Calculated properties

Ag2ZnSiSSe3 in Cm (-2.4% biaxial strain in the (001) plane) was studied in r2SCAN (remark: doubtful), where its harmonic mean of the directional hole effective masses equals 0.585 m_0.

Within MACE-MPA-0 (machine-learned potential), Cs2ThBr6 in Fm-3m is found to have a polycrystalline shear modulus in the Voigt-Reuss-Hill approximation of 4.31 GPa, an E_VRH of 10.92 GPa, an elastic stiffness coefficient c11 of 14.52 GPa, an elastic stiffness coefficient c12 of 4.40 GPa, an elastic stiffness coefficient c44 of 3.88 GPa and a Poisson's ratio (Voigt–Reuss–Hill average) of 0.266.

Sb₇GaP₂As₆ in Pmm2, #25 was studied in PBEsol, where its calculated energy gap equals 0.0 eV.

Within r2SCAN, Hf₂Ag₂ZnF₁₄ in C2/m, #12 (at 2.5 GPa) is found to have a largest F–ligand distance in the first coordination shell of 2.114 angstrom and a change in cell volume of -5.326 %.

Within PBEsol, K₃In₂Br₅ in I4/mmm, #139 is found to have a harmonic mean of the directional hole effective masses of 0.380 m_0.

CuGeBiSe in R3m, #160 was studied in HSE06 (remark: doubtful: it includes the strain energy of another functional's geometry), where its ΔEf equals -0.1 eV per atom.

Within r2SCAN+D4, MgCdHgS3 in C2221 (remark: doubtful: it includes the strain energy of another functional's geometry) is found to have a ΔEf of -0.9 eV per atom.

GaAl₇P₂As₆ in Pm, #6 (-2% (100) biaxial strain) was studied in PET-MAD-S 1.6+D3(BJ) (machine-learned potential), where its energy relative to the unstrained structure equals 7.258 meV per atom and its average in-plane normal stress (+ tensile, − compressive) equals -2.731 GPa.